bilayer of H-MoSTe (S-Mo-Te from the bottom) on MoSe2 in AbA AcA stacking, stacking sequence read from the bottom up, capital letters denote anions, lattice-matched by strain; DFT-LDA (remark: not checked against measurements); E − E(AbA BaB) 74.12 meV per unit cell; interlayer distance between facing atomic planes 3.632 Å; electrostatic potential offset between vacuum plateaus (top minus bottom) 1355.6 mV
bare amorphous InGaZnO4, O atom (in HO2; bonded to O, and to Zn of the surface; accepting an H bond from O) of reacted H2O2 (split into HO2 (on Zn) and H (on O)), coverage 0.86 per nm²; r²SCAN on r²SCAN+rVV10 geometries (remark: one small patch, and a learned potential made the glass; other products may be lower; less sure, as electrons probably drifted into a level that the hole pulls down); final-state partial charge on O from Bader analysis, including the charge of the core hole -0.32 e; ΔN<sub>Bader</sub> of the adsorbate (core-hole state minus ground state, overestimates charge transfer) 0.44
gas-phase reaction La(hfac)3 + H2O → La(OH)(hfac)2 + Hhfac, hfac: hexafluoroacetylacetonato; r²SCAN-D4//PBE0-D3(BJ) (remark: not checked against measurements); molar enthalpy of reaction, Δ_rH_m, at 298 K 90.7 kJ mol⁻¹
aqueous oxidation of the Si-Si bond of Si(OH)-Si under the dimer of a nine-atom cage cut from Si(100) and capped with H (a cluster model of silicon) by HO2⁻, extra explicit H2O: 3, etchant: 1 mol/L, reaction type: multistep oxidation; LC-ωPBE-D3(BJ)/SMD//B3LYP-D4 (remark: this method missed its lab check); complexation free energy at 25 °C (reactant complex minus separated reactants) -17.1 kJ mol⁻¹; ΔG<sub>TS1</sub> relative to the sum of the isolated reactants (Si–O bond making, T = 25 °C) 19.9 kJ mol⁻¹; free energy of the adduct intermediate relative to the isolated reactants at 25 °C 8.8 kJ mol⁻¹; second transition-state free energy at 25 °C for silicon–oxygen bond formation with hydrogen transfer and cleavage of the Si–Si and O–O bonds, referenced to infinitely separated reactants 41.0 kJ mol⁻¹; ΔG of the product complex vs. separated reactants (25 °C) -506.6 kJ mol⁻¹